When CaZn$_2$ (space group Fd$\bar{3}$m) is calculated with AM05, the volume is 18.5 Å³/atom.

When ordered Mg$_{0.75}$Zn$_{0.25}$O (space group C2/m) (+1.6% biaxial strain in the (010) plane) is calculated with PBEsol, the volume is 9.7 Å³/atom.

When YPtNi (space group Imma) is calculated with MACE-MPA-0 (machine-learned potential), the volume is 17.3 Å³/atom.

When Y$_6$C$_3$SeS$_2$ (space group C2/m) is calculated with HISS, the volume is 19.3 Å³/atom.

When ZnMnF$_6$ (space group R$\bar{3}$) is calculated with MACE-MPA-0 (machine-learned potential), the volume is 13.1 Å³/atom.

When Pb2Zn4S5Se (space group R3m) is calculated with vdW-DF-cx, the volume is 24.7 Å³/atom.

We ran r²SCAN on Fr$_2$AgAsCl$_6$ (space group Fm$\bar{3}$m) (+1.2% biaxial strain in the (001) plane) and found that its volume is 29.4 Å³/atom.

We ran MS-B86bl on W$_3$Nb (space group Pm$\bar{3}$n) and found that its volume is 16.6 Å³/atom.